Simulation summary

## sapphire (Al2O3), point defect Hg_Al, spin-polarized, total moment 1 μB at charge state -2 and 0 μB at charge state -3
HISS + one-dimensional multiphonon theory with HSE06 coupling results
remark: such values missed their lab check badly, and real capture can be far faster
electron capture cross section by direct multiphonon emission at 300 K for the defect in charge state -2: 2e-17 cm²